Ag2MgSiO4 in No. 82, under 6 GPa by WC (remark: doubtful) => directional harmonic mean hole mass ⟨1/m_h*⟩⁻¹ 2.422 mₑ